DFT results

## ReSeTe (P-6m2)
r2SCAN results
mean density of states in a window of roughly ±0.2 eV centred on EF: 0.914 states/eV per atom

## VPd2Pb (Fm-3m)
PBE results
remark: not the ground state
volume: 17.6 A^3/atom